DFT results

- amorphous In-Ga-Zn oxide (In:Ga:Zn = 2:1:3), In atom (neighbours O at 2.05, 2.13, 2.20 and 2.20 Å; nearest metal Zn at 3.18 Å; 3.45 Å from the defect) with the most spin in its sphere at an O vacancy holding one H (charge 0; as H on metal; the missing O was bonded to 2 In and 1 Zn; nearest metals Zn at 1.8 Å, In at 2.1 Å, In at 2.3 Å, In at 3.4 Å and Zn at 3.4 Å): HSE06 on r2SCAN geometries (remark: not checked against measurements; a learned potential made the glass; it may ionize in a larger cell; this method's Ga and In couplings were 30 to 70% too small in two measured radicals; the isotropic part lacks core polarization; this form is never the stable one in HSE06) isotropic hyperfine interaction with the indium-115 nucleus 1757 MHz, ¹¹⁵In hyperfine coupling tensor principal component (smallest in magnitude) 1696 MHz, ¹¹⁵In hyperfine interaction along the principal axis of second-strongest coupling 1697 MHz, largest-magnitude principal value of the ¹¹⁵In hyperfine tensor 1877 MHz
- 4-atom Mo cluster on bare C54-TiSi2(001), unreacted with the surface: DFT (PBEsol) (remark: the same calculation in r2SCAN+rVV10 missed its lab check; rests on an intact structure that is metastable against reacting with the surface; the thin slab distorts; the surface is metastable, as it has a lower form) energy of the heaped or upright form less the flat-lying form 2.24 eV
- zinc-blende GeSi, Pd-on-Ge substitution, ordered model, neutral, 1e20 defects/cm³: r2SCAN + T-matrix and Boltzmann transport (remark: this method missed its lab check; rough, as its electronic state depends on the k-points; the real, disordered material conducts heat much less well; rough, as an atom is too loosely held to be harmonic) κL (300 K, defect mass perturbation only) 95.4 W/mK, phonon thermal conductivity at 300 K with defect-induced force-constant changes but no mass difference 23.8 W/mK
- the reaction Al(dmap)(CH3)2* → Al(CH3)2* + dmap* on Al-terminated θ-CuAl2(001), dmap: 1-dimethylamino-2-propoxide: RPBE//rev-vdW-DF2 (remark: this method puts whole depositions too far uphill) ΔE of reaction with adsorbates at infinite separation 0.27 eV